CsCdInI$_{4}$ (P2$_{1}$/m, monoclinic) by r²SCAN+rVV10 => first-neighbor distance r(Cd–I) 2.76 angstrom, first-neighbor distance r(In–I) 3.33 angstrom, first-neighbor distance r(Cs–I) 3.77 angstrom